DFT results

An ordered alloy with Y on 1 of 6 Al sites in AlN [P63mc] (wurtzite structure, neutral Al5YN6 cell of symmetry P31m) was studied in RPBE, where its mean a-axis lattice parameter in terms of the host cell equals 3.270 Å and its mean cell parameter c, normalised to the host cell equals 5.130 Å.
Within RPBE, ordered Ti-for-Si substitution (1 per 16 Si sites) in Si [Fd-3m, #227] (charge-neutral Si15Ti cell with F-43m symmetry) is found to have a mean a-axis lattice parameter in terms of the host cell of 5.552 Å.